Calculated properties

crystal  system  method  remark  avg. ESP at layer 2 atoms minus avg. ESP at layer 1 atoms (bottom-up numbering) [mV]  avg. ESP at layer 3 atoms minus avg. ESP at layer 2 atoms (bottom-up numbering) [mV]  avg. ESP at layer 4 atoms minus avg. ESP at layer 3 atoms (bottom-up numbering) [mV]  avg. ESP at layer 5 atoms minus avg. ESP at layer 4 atoms (bottom-up numbering) [mV]
5-layer stack of H-MoTe2 in AbA BcB AbA CaC AbA stacking  sites labeled bottom to top, uppercase for anions and lowercase for cations  DFT-LDA  not checked against measurements  -48.6  62.7  65.0  -75.5